Simulation summary

Within r²SCAN, Ca2Pt4Ge3As in P-4m2 is found to have an imaginary dielectric function ε2 (interband only) at 0.5 eV of 60, an imaginary dielectric function ε2 (interband only) at 0.75 eV of 47, an imaginary dielectric function ε2 (interband only) at 1 eV of 36, an imaginary dielectric function ε2 (interband only) at 1.25 eV of 32, an imaginary dielectric function ε2 (interband only) at 1.5 eV of 20 and an imaginary dielectric function ε2 (interband only) at 2 eV of 12. Within r²SCAN, Sc3NiIn5 in P-62m is found to have an imaginary dielectric function ε2 (interband only) at 0.5 eV of 46, an imaginary dielectric function ε2 (interband only) at 0.75 eV of 34, an imaginary dielectric function ε2 (interband only) at 1 eV of 26, an imaginary dielectric function ε2 (interband only) at 1.25 eV of 28, an imaginary dielectric function ε2 (interband only) at 1.5 eV of 30 and an imaginary dielectric function ε2 (interband only) at 2 eV of 18. Within r²SCAN, Hf3Cu2Al7 in R-3m is found to have an imaginary dielectric function ε2 (interband only) at 0.5 eV of 60, an imaginary dielectric function ε2 (interband only) at 0.75 eV of 44, an imaginary dielectric function ε2 (interband only) at 1 eV of 41, an imaginary dielectric function ε2 (interband only) at 1.25 eV of 43, an imaginary dielectric function ε2 (interband only) at 1.5 eV of 34 and an imaginary dielectric function ε2 (interband only) at 2 eV of 28. Sr2AlSi in P21/m was studied in r²SCAN, where its imaginary dielectric function ε2 (interband only) at 3 eV equals 11 and its imaginary dielectric function ε2 (interband only) at 5 eV equals 5.9. Within r²SCAN, Ca2Rh5Ga2Ge in P4/mbm is found to have an imaginary dielectric function ε2 (interband only) at 0.5 eV of 48, an imaginary dielectric function ε2 (interband only) at 0.75 eV of 38, an imaginary dielectric function ε2 (interband only) at 1 eV of 25, an imaginary dielectric function ε2 (interband only) at 1.25 eV of 20, an imaginary dielectric function ε2 (interband only) at 1.5 eV of 20 and an imaginary dielectric function ε2 (interband only) at 2 eV of 18. YbPd2Si2 in I4/mmm was studied in r²SCAN, where its imaginary dielectric function ε2 (interband only) at 3 eV equals 6.3 and its imaginary dielectric function ε2 (interband only) at 5 eV equals 7.0. TaP4 in C2/c was studied in r²SCAN, where its imaginary dielectric function ε2 (interband only) at 0.5 eV equals 31, its imaginary dielectric function ε2 (interband only) at 0.75 eV equals 21, its imaginary dielectric function ε2 (interband only) at 1 eV equals 10, its imaginary dielectric function ε2 (interband only) at 1.25 eV equals 9.9, its imaginary dielectric function ε2 (interband only) at 1.5 eV equals 13 and its imaginary dielectric function ε2 (interband only) at 2 eV equals 13. Within r2SCAN+rVV10, Ba2Pd2Bi in Immm is found to have an imaginary dielectric function ε2 (interband only) at 3 eV of 9.9 and an imaginary dielectric function ε2 (interband only) at 5 eV of 6.7. NiPd3Zn4 in I4/mmm was studied in r²SCAN, where its imaginary dielectric function ε2 (interband only) at 3 eV equals 8.4 and its imaginary dielectric function ε2 (interband only) at 5 eV equals 7.2. LaTa4Ge2 in Cmmm was studied in r²SCAN, where its imaginary dielectric function ε2 (interband only) at 0.5 eV equals 62, its imaginary dielectric function ε2 (interband only) at 0.75 eV equals 38, its imaginary dielectric function ε2 (interband only) at 1 eV equals 31, its imaginary dielectric function ε2 (interband only) at 1.25 eV equals 27, its imaginary dielectric function ε2 (interband only) at 1.5 eV equals 23 and its imaginary dielectric function ε2 (interband only) at 2 eV equals 19. Within r²SCAN, Ti2Ni2Sn in P4/mbm is found to have an imaginary dielectric function ε2 (interband only) at 0.5 eV of 27, an imaginary dielectric function ε2 (interband only) at 0.75 eV of 48, an imaginary dielectric function ε2 (interband only) at 1 eV of 42, an imaginary dielectric function ε2 (interband only) at 1.25 eV of 29, an imaginary dielectric function ε2 (interband only) at 1.5 eV of 31 and an imaginary dielectric function ε2 (interband only) at 2 eV of 30. Within r²SCAN, Sn5Sb in P6/mmm is found to have an imaginary dielectric function ε2 (interband only) at 3 eV of 6.1 and an imaginary dielectric function ε2 (interband only) at 5 eV of 4.6. Within r²SCAN, ScZrSn in P4/nmm is found to have an imaginary dielectric function ε2 (interband only) at 0.5 eV of 37, an imaginary dielectric function ε2 (interband only) at 0.75 eV of 30, an imaginary dielectric function ε2 (interband only) at 1 eV of 22, an imaginary dielectric function ε2 (interband only) at 1.25 eV of 21, an imaginary dielectric function ε2 (interband only) at 1.5 eV of 22 and an imaginary dielectric function ε2 (interband only) at 2 eV of 23. YCoCuSi2 in I-4m2 was studied in r²SCAN, where its imaginary dielectric function ε2 (interband only) at 3 eV equals 12 and its imaginary dielectric function ε2 (interband only) at 5 eV equals 10. Within r²SCAN, Ca3Ag4Sn4 in Immm is found to have an imaginary dielectric function ε2 (interband only) at 3 eV of 11 and an imaginary dielectric function ε2 (interband only) at 5 eV of 5.1. AlB2-type ytterbium diboride was studied in r²SCAN, where its imaginary dielectric function ε2 (interband only) at 3 eV equals 5.2 and its imaginary dielectric function ε2 (interband only) at 5 eV equals 5.1. Within r²SCAN, alpha-TiAu is found to have an imaginary dielectric function ε2 (interband only) at 0.5 eV of 7.0, an imaginary dielectric function ε2 (interband only) at 0.75 eV of 35, an imaginary dielectric function ε2 (interband only) at 1 eV of 33, an imaginary dielectric function ε2 (interband only) at 1.25 eV of 27, an imaginary dielectric function ε2 (interband only) at 1.5 eV of 31 and an imaginary dielectric function ε2 (interband only) at 2 eV of 27. TiMo in Pmmn was studied in r²SCAN, where its imaginary dielectric function ε2 (interband only) at 0.5 eV equals 83, its imaginary dielectric function ε2 (interband only) at 0.75 eV equals 67, its imaginary dielectric function ε2 (interband only) at 1 eV equals 49, its imaginary dielectric function ε2 (interband only) at 1.25 eV equals 36, its imaginary dielectric function ε2 (interband only) at 1.5 eV equals 37 and its imaginary dielectric function ε2 (interband only) at 2 eV equals 27. Within r²SCAN, Sc3RhAg2 in Cmmm is found to have an imaginary dielectric function ε2 (interband only) at 3 eV of 8.9 and an imaginary dielectric function ε2 (interband only) at 5 eV of 8.0. Within r²SCAN, MgHfNiIr in F-43m is found to have an imaginary dielectric function ε2 (interband only) at 0.5 eV of 64, an imaginary dielectric function ε2 (interband only) at 0.75 eV of 53, an imaginary dielectric function ε2 (interband only) at 1 eV of 32, an imaginary dielectric function ε2 (interband only) at 1.25 eV of 15, an imaginary dielectric function ε2 (interband only) at 1.5 eV of 12 and an imaginary dielectric function ε2 (interband only) at 2 eV of 8.0. Pt2AgZn6 in C2/m was studied in r²SCAN, where its imaginary dielectric function ε2 (interband only) at 0.5 eV equals 64, its imaginary dielectric function ε2 (interband only) at 0.75 eV equals 53, its imaginary dielectric function ε2 (interband only) at 1 eV equals 38, its imaginary dielectric function ε2 (interband only) at 1.25 eV equals 26, its imaginary dielectric function ε2 (interband only) at 1.5 eV equals 20 and its imaginary dielectric function ε2 (interband only) at 2 eV equals 15. Within r2SCAN+rVV10, GeAsTe2 in Pmmm is found to have an imaginary dielectric function ε2 (interband only) at 0.5 eV of 108, an imaginary dielectric function ε2 (interband only) at 0.75 eV of 69, an imaginary dielectric function ε2 (interband only) at 1 eV of 101, an imaginary dielectric function ε2 (interband only) at 1.25 eV of 60, an imaginary dielectric function ε2 (interband only) at 1.5 eV of 37 and an imaginary dielectric function ε2 (interband only) at 2 eV of 21. Within r²SCAN, CePdP in P63/mmc is found to have an imaginary dielectric function ε2 (interband only) at 3 eV of 12 and an imaginary dielectric function ε2 (interband only) at 5 eV of 9.2. YGaGe in I41md was studied in r²SCAN, where its imaginary dielectric function ε2 (interband only) at 0.5 eV equals 79, its imaginary dielectric function ε2 (interband only) at 0.75 eV equals 46, its imaginary dielectric function ε2 (interband only) at 1 eV equals 34, its imaginary dielectric function ε2 (interband only) at 1.25 eV equals 30, its imaginary dielectric function ε2 (interband only) at 1.5 eV equals 26 and its imaginary dielectric function ε2 (interband only) at 2 eV equals 21.